Computed values

α-cristobalite SiO2(101) surface with 4.9 Si-CH3 groups per nm², C atom (in C5H8O2; bonded to 2 C and O) of reacted acetylacetone (enol) (turned into C6H11O2 (with CH3 from the slab, on Si)), coverage 0.61 per nm² by r2SCAN ΔSCF on r2SCAN+rVV10 geometries (remark: its lab check passed, but had no case like this; other products may be lower) → C 1s core-electron binding energy (CEBE) from the adsorbate-free substrate's vacuum level on a scale anchored to one measured line 291.07 eV
Ru(0001), with a quarter layer of O in hcp hollows (2×2), C atom (bonded to H, C and N; C-C 1.36 Å, C-N 1.37 Å) of intact adsorbed imidazole, coverage 0.99 per nm² by r2SCAN ΔSCF on r2SCAN+rVV10 geometries (remark: its lab check passed, but had no case like this; the hole is probably overscreened in this small cell) → binding energy of the C 1s photoemission line (zero at the Fermi level, calibrated using one measured line) 285.85 eV